Na2MnAs2 (sodium manganese arsenide) (space group Ibam, #72)
functional: r²SCAN
maximum atomic magnetic moment μ_max: 3.31 μ_B
saturation magnetization: 0.29 T
Fermi-level spin polarization magnitude: 100 %
E(lowest non-FM order) − E(FM): 27 meV per magnetic atom

Li24NiNb7O28 (lithium nickel niobium oxide) (space group P1, #1)
functional: r²SCAN
maximum atomic magnetic moment μ_max: 1.61 μ_B
saturation magnetization: 0.00 T
E(lowest non-FM order) − E(FM): -1 meV per magnetic atom

SmFe4Co intermetallic (space group P-6m2, #187)
functional: r²SCAN
remark: 4f moments left out
maximum atomic magnetic moment μ_max: 2.81 μ_B
saturation magnetization: 1.48 T
Fermi-level spin polarization magnitude: 52 %
E(lowest non-FM order) − E(FM): 109 meV per magnetic atom

Fe2Ga3 intermetallic (space group P-3m1, #164)
functional: r²SCAN
remark: the magnetic order is undecided
maximum atomic magnetic moment μ_max: 2.44 μ_B
saturation magnetization: 0.00 T
Fermi-level spin polarization magnitude: 0.00 %
E(lowest non-FM order) − E(FM): -2 meV per magnetic atom

Ba7ScTa16O48 (barium scandium tantalum oxide) (space group P-31m, #162)
functional: r2SCANh
remark: the magnetic order is undecided
maximum atomic magnetic moment μ_max: 0.72 μ_B
saturation magnetization: 0.01 T

Sr13Ir2 intermetallic (space group P-1, #2)
functional: r²SCAN
remark: the magnetic order is undecided
maximum atomic magnetic moment μ_max: 0.05 μ_B
saturation magnetization: 0.02 T
Fermi-level spin polarization magnitude: 6 %

GdTl2 intermetallic (space group Cmmm, #65)
functional: r²SCAN
maximum atomic magnetic moment μ_max: 7.30 μ_B
saturation magnetization: 0.00 T
Fermi-level spin polarization magnitude: 0.00 %
E(lowest non-FM order) − E(FM): -35 meV per magnetic atom

Zn15NiV16O48 (space group P1)
functional: r2SCAN+U
remark: the magnetic order is undecided
maximum atomic magnetic moment μ_max: 1.65 μ_B
saturation magnetization: 0.19 T
E(lowest non-FM order) − E(FM): -3 meV per magnetic atom

In24RhSi23O72 (space group C2)
functional: r²SCAN
remark: the magnetic order is undecided
maximum atomic magnetic moment μ_max: 0.51 μ_B
saturation magnetization: 0.01 T

CoIr3 (space group P63/mmc)
functional: r²SCAN
maximum atomic magnetic moment μ_max: 2.16 μ_B
saturation magnetization: 0.73 T
Fermi-level spin polarization magnitude: 14 %
E(lowest non-FM order) − E(FM): 58 meV per magnetic atom

Ba4CaCu2Cr4F28 (space group C2, #5)
functional: r2SCAN+U
remark: the magnetic order is undecided
maximum atomic magnetic moment μ_max: 2.37 μ_B
saturation magnetization: 0.17 T
E(lowest non-FM order) − E(FM): -27 meV per magnetic atom

Sc3MoO6 (scandium molybdenum oxide) (space group Ia-3, #206)
functional: r2SCAN+U
maximum atomic magnetic moment μ_max: 1.77 μ_B
saturation magnetization: 0.00 T
E(lowest non-FM order) − E(FM): -6 meV per magnetic atom